Computed values

formula, case, theory, remark, result
amorphous SiO2 film surface with an areal OH density of 4.1/nm², "reaction O-[C3H9Si]* + Ru(acac)2(CO)2 → O-Ru(acac)(CO)2* + [C3H9Si]acac (Ru(acac)2(CO)2 = bis(acetylacetonato)dicarbonylruthenium) at a full inhibitor layer of (dimethylamino)trimethylsilane (bound by SiMe3(NMe2) + H* → SiC3H9* + C2H7N; 2.8 per nm²), 1.45 nm² cell", optB88-vdW//r2SCAN+rVV10, "not checked against measurements; from a constrained structure, not a true saddle; one patch of a glass that a learned potential made; the slab has a lower form", transition-state energy (relative to the separated reactants) 2.84 eV; activation barrier (from the adsorbed state) 4.00 eV
bare ruthenium(0001), "reaction Ru(EtCp)2 → C14H17Ru* + H* (by C-H scission; Ru(EtCp)2 = bis(ethylcyclopentadienyl)ruthenium) at a full inhibitor layer of N,N-dimethylaniline (bound by PhNMe2 → C8H10N* + ½ H2; 1.9 per nm²), less one molecule per cell,, 1.57 nm² cell", optB88-vdW//r2SCAN+rVV10, "not checked against measurements; from a constrained structure, not a true saddle", "transition-state energy (relative to the separated reactants) -1.05 eV; shift of the transition-state energy by the inhibitor (inhibited less uninhibited surface, each at its best site) 0.62 eV"
"a-SiOₓ (x = 1.5, Si44O66 model)", "reaction Si-Si + NH3 → Si-NH2 + H-Si of one molecule with one Si-Si bond, at one 2.42 Å bond picked for a low transition state, with the attacked Si bonded to 2 O and 2 Si, and the leaving Si to 2 O and 2 Si at angles of 101°, 105° and 125° to the bond", r2SCAN on r2SCAN+rVV10 geometries, "barely checked against measurements; the glass is a bond-switching model; probably about 0.2 eV too low, to judge by coupled cluster on molecules; the search may have missed a lower form", transition-state energy (relative to the free gas and the empty glass) 2.06 eV
amorphous Al2O3 film surface with an areal OH density of 7.2/nm², "reaction [C2H3O2]* + AlMe2(OiPr) → Me* + [C2H3O2]AlMe(OiPr)* (AlMe2(OiPr) = isopropoxodimethylaluminium) at a full inhibitor layer of acetic acid (bound by AcOH + OH* → C2H3O2* + H2O; 5.4 per nm²), less one molecule per cell,, 1.11 nm² cell", HSE06-D3(BJ)//r2SCAN+rVV10, not checked against measurements; an unconfirmed saddle; one patch of a glass that a learned potential made; the reference layer relaxed to a lower form; the slab has a lower form, transition-state energy (relative to the separated reactants) 0.32 eV; activation barrier (from the adsorbed state) 1.94 eV
amorphous Si3N4 with 4.3 NH2 and 4.3 NH per nm², "reaction N-H* + HfCp2Cl2 → N-Hf(C5H5)2Cl* + HCl (HfCp2Cl2 = dichlorobis(cyclopentadienyl)hafnium) at a full inhibitor layer of acetylacetone (enol) (bound by Hacac + NH2* → C5H7O2* + NH3; 3.4 per nm²), 1.16 nm² cell", optB88-vdW//r2SCAN+rVV10, "not checked against measurements; from a constrained structure, not a true saddle; its edge-sharing tetrahedra may be unusually reactive; one patch of a glass that a learned potential made; the slab has a lower form", "transition-state energy (relative to the separated reactants) 8.08 eV; activation barrier (from the adsorbed state) 9.03 eV; shift of the transition-state energy by the inhibitor (inhibited less uninhibited surface, each at its best site) 8.21 eV"
amorphous Ta2O5 film surface with an areal OH density of 4.7/nm², "reaction O-[C3H9Si]* + Hf(NMe2)4 → O-Hf(NMe2)3* + [C3H9Si]NMe2 (Hf(NMe2)4 = tetrakis(dimethylamido)hafnium) at a full inhibitor layer of (dimethylamino)trimethylsilane (bound by SiMe3(NMe2) + H* → SiC3H9* + C2H7N; 3.9 per nm²), less one molecule per cell,, 1.27 nm² cell", r2SCAN+rVV10, "not checked against measurements; from a constrained structure, not a true saddle; one patch of a glass that a learned potential made; the slab has a lower form", transition-state energy (relative to the separated reactants) 1.20 eV; activation barrier (from the adsorbed state) 1.79 eV
amorphous SiO2 with one OH group to six Si (modelled as Si36O75H6), "reaction Si-OH + H2O → Si-OH + H2O of one molecule with one Si-OH bond, lowest found in a search over such bonds", r2SCAN+rVV10, "barely checked against measurements; the glass is a bond-switching model; probably about 0.2 eV too low, to judge by coupled cluster on molecules", transition-state energy (relative to the free gas and the empty glass) 0.61 eV
FSG (SiOF) with 7 at.% F (modeled as Si36F8O68), "reaction Si-F + HF → Si-F + HF of one molecule with one Si-F bond, mean over 3 typical bonds", PBE0-D3(BJ) on r2SCAN+rVV10 geometries, "barely checked against measurements; the glass is a bond-switching model; probably about 0.2 eV too low, to judge by coupled cluster on molecules", transition-state energy (relative to the free gas and the empty glass) 1.30 eV; activation barrier (from the molecule's lowest state beside the bond) 1.64 eV
bare copper(111), "reaction [C4H9S]* + Zr(NMe2)4 → NMe2* + [C4H9S]Zr(NMe2)3* (Zr(NMe2)4 = tetrakis(dimethylamido)zirconium) at a full inhibitor layer of butanethiol (bound by BuSH → C4H9S* + ½ H2; 6.1 per nm²), 1.48 nm² cell", rev-vdW-DF2//r2SCAN+rVV10, "not checked against measurements; a higher saddle may lie on the way; a surface atom is drawn up, over an unknown barrier; an inhibitor lifts off the surface, over an unknown barrier; from a constrained structure, not a true saddle", transition-state energy (relative to the separated reactants) 2.20 eV; activation barrier (from the adsorbed state) 2.63 eV
Si36N22C28H54 model of a-SiCN:H at 39 at% H, "reaction Si-C + HBr → Si-Br + H-C of one molecule with one Si-C bond, at one 1.87 Å bond picked as typical, with the attacked Si bonded to 1 N and 3 C, and the leaving C to 2 H and 2 Si at angles of 105°, 113° and 117° to the bond", r2SCAN on r2SCAN+rVV10 geometries, "barely checked against measurements; the glass is a bond-switching model; other bonds change too; probably about 0.2 eV too low, to judge by coupled cluster on molecules; the highest of 2 saddles", transition-state energy (relative to the free gas and the empty glass) 2.26 eV; activation barrier (from the molecule's lowest state beside the bond) 2.44 eV
amorphous HfO2 film surface with an areal OH density of 6.7/nm², "reaction O-H* + MoO2Cl2 → O-MoO2Cl* + HCl at a full inhibitor layer of butanethiol (bound by BuSH + OH* → C4H9S* + H2O; 3.3 per nm²), less one molecule per cell,, 1.19 nm² cell", optB88-vdW//r2SCAN+rVV10, not checked against measurements; one patch of a glass that a learned potential made, "transition-state energy (relative to the separated reactants) -0.64 eV; activation barrier (from the adsorbed state) 0.56 eV; shift of the transition-state energy by the inhibitor (inhibited less uninhibited surface, each at its best site) 0.33 eV; reaction energy (from the separated reactants to the adsorbed products) -0.93 eV; reaction energy (from the separated reactants to the separated products) -0.47 eV"
"model native oxide of Mo: a-MoO3, 4.1 OH nm⁻²", "reaction O-H* + HfCl4 → O-HfCl3* + HCl at a full inhibitor layer of 3-hexyne (bound by hexyne + H* → C6H11*; 2.7 per nm²), 1.46 nm² cell", rev-vdW-DF2//r2SCAN+rVV10, "not checked against measurements; from a constrained structure, not a true saddle; one patch of a glass that a learned potential made; the products lie above the transition state", "transition-state energy (relative to the separated reactants) 0.03 eV; shift of the transition-state energy by the inhibitor (inhibited less uninhibited surface, each at its best site) 0.52 eV"
a-WO3 with 4.1 OH/nm² (W native oxide model), "reaction O-[C3H9Si]* + MoCl5 → O-MoCl4* + [C3H9Si]Cl at a full inhibitor layer of (dimethylamino)trimethylsilane (bound by SiMe3(NMe2) + H* → SiC3H9* + C2H7N; 2.7 per nm²), less one molecule per cell,, 1.46 nm² cell", rev-vdW-DF2//r2SCAN+rVV10, not checked against measurements; an unconfirmed saddle; one patch of a glass that a learned potential made, transition-state energy (relative to the separated reactants) 1.87 eV; activation barrier (from the adsorbed state) 2.59 eV
hydroxylated m-ZrO2(-111) slab carrying 4.5 bridging OH per nm², "reaction O-H* + Ru(EtCp)2 → O-Ru(EtCp)* + EtCpH (Ru(EtCp)2 = bis(ethylcyclopentadienyl)ruthenium) at a full inhibitor layer of ethanol (bound by EtOH + OH* → C2H5O* + H2O; 4.5 per nm²), less one molecule per cell,, 1.33 nm² cell", HSE06-D3(BJ)//r2SCAN+rVV10, not checked against measurements, "transition-state energy (relative to the separated reactants) 1.48 eV; activation barrier (from the adsorbed state) 2.49 eV; shift of the transition-state energy by the inhibitor (inhibited less uninhibited surface, each at its best site) 0.70 eV; reaction energy (from the separated reactants to the adsorbed products) 0.95 eV; reaction energy (from the separated reactants to the separated products) 1.95 eV"
bare cobalt(0001), "reaction Hf(NMe2)4 → Hf(NMe2)3* + NMe2* (Hf(NMe2)4 = tetrakis(dimethylamido)hafnium) at a full inhibitor layer of bis(dimethylamino)dimethylsilane (bound by SiMe2(NMe2)2 → SiC6H17N2* + ½ H2; 0.7 per nm²), 1.47 nm² cell", rev-vdW-DF2//r2SCAN+rVV10, "not checked against measurements; an unconfirmed saddle; the inhibitors move aside, over an unknown barrier", transition-state energy (relative to the separated reactants) -1.16 eV; activation barrier (from the adsorbed state) 0.45 eV
"wurtzite-structure (B4) CoO(0001) with 5.7 bridging OH per nm², standing in for the native oxide of cobalt", "reaction MoCl5 → MoCl4* + Cl* at a full inhibitor layer of butanethiol (bound by BuSH + OH* → C4H9S* + H2O; 5.7 per nm²), 1.40 nm² cell", rev-vdW-DF2//r2SCAN+rVV10, "not checked against measurements; a higher saddle may lie on the way; a surface atom is drawn up, over an unknown barrier; from a constrained structure, not a true saddle; its electronic state is in doubt; the top may be a constrained point on the way into the layer; this method nearly closes the oxide's gap", "transition-state energy (relative to the separated reactants) 1.47 eV; shift of the transition-state energy by the inhibitor (inhibited less uninhibited surface, each at its best site) 5.20 eV"
"a-Si2N2O with NH2, OH and NH surface densities of 1.7, 3.4 and 3.4 nm⁻²", "reaction MoF6 → MoF5* + F* (opening one of the surface's Si-N bonds), 1.18 nm² cell", r2SCAN+rVV10, this method missed its lab check on barriers; a higher saddle may lie on the way; its edge-sharing tetrahedra may be unusually reactive; one patch of a glass that a learned potential made; the slab has a lower form, transition-state energy (relative to the separated reactants) 0.26 eV
bare Mo(110), "reaction Mo(cht)(CO)3 → Mo(cht)(CO)2* + CO* (Mo(cht)(CO)3 = tricarbonyl(cycloheptatriene)molybdenum) at a full inhibitor layer of pyridine (bound by pyridine → C5H4N* + ½ H2; 4.6 per nm²), 1.54 nm² cell", r2SCAN+rVV10, "not checked against measurements; a spectator ligand has slipped on or left its metal; from a constrained structure, not a true saddle; the inhibitors move aside, over an unknown barrier; the top may be a constrained point on the way into the layer", "transition-state energy (relative to the separated reactants) 2.39 eV; shift of the transition-state energy by the inhibitor (inhibited less uninhibited surface, each at its best site) 8.00 eV"
clean TiN (100) facet, "reaction Mo(MeCp)(CO)2(NO) → Mo(MeCp)(CO)2(NO)* (between the inhibitors; Mo(MeCp)(CO)2(NO) = dicarbonyl(methylcyclopentadienyl)(nitrosyl)molybdenum) at a full inhibitor layer of bis(dimethylamino)dimethylsilane (bound by SiMe2(NMe2)2 → SiC4H12N* + C2H6N*; 1.1 per nm²), 1.78 nm² cell", optB88-vdW//r2SCAN+rVV10, not checked against measurements; its electronic state is in doubt; the top may be a constrained point on the way into the layer, transition-state energy (relative to the separated reactants) -0.27 eV; activation barrier (from the adsorbed state) 1.10 eV
CaMgSi2O6 with an amorphous structure, "reaction Si-O + H2O → Si-OH + H-O of one molecule with one Si-O bond, lowest found in a search over such bonds", r2SCAN+rVV10, "barely checked against measurements; a learned potential made the glass; probably about 0.2 eV too low, to judge by coupled cluster on molecules; the search is unsure in glasses with a metal", transition-state energy (relative to the free gas and the empty glass) -0.28 eV
Si4O5N2 with an amorphous structure, "reaction Si-O + NH3 → Si-NH2 + H-O of one molecule with one Si-O bond, mean over 3 typical bonds", r2SCAN on r2SCAN+rVV10 geometries, "barely checked against measurements; a learned potential made the glass; probably about 0.2 eV too low, to judge by coupled cluster on molecules; at some sites the attacked bond doesn't fully break", transition-state energy (relative to the free gas and the empty glass) 2.53 eV; activation barrier (from the molecule's lowest state beside the bond) 2.25 eV
a-Si:H with C_H = 10 at.% (simulation cell: H12Si108), "reaction Si-H + H2 → Si-H + H2 of one molecule with one Si-H bond, at one 1.5 Å bond picked for a low product, with the attacked Si bonded to 1 H and 3 Si, and the leaving H to 1 Si", rev-vdW-DF2 on r2SCAN+rVV10 geometries, "barely checked against measurements; a learned potential made the glass; other bonds change too; some cells of the glass have a lower form; probably about 0.2 eV too low, to judge by coupled cluster on molecules; counted from a lower form of the glass", transition-state energy (relative to the free gas and the empty glass) 2.38 eV
Cu2O(100) with 5.6 bridging OH/nm² (model of native copper oxide), "reaction HfCl4 → HfCl3* + Cl* at a full inhibitor layer of acetylacetone (enol) (bound by Hacac + OH* → C5H7O2* + H2O; 2.8 per nm²), 1.43 nm² cell", r2SCAN+rVV10, "not checked against measurements; from a constrained structure, not a true saddle; the top may be a constrained point on the way into the layer", "transition-state energy (relative to the separated reactants) -0.01 eV; shift of the transition-state energy by the inhibitor (inhibited less uninhibited surface, each at its best site) 1.22 eV"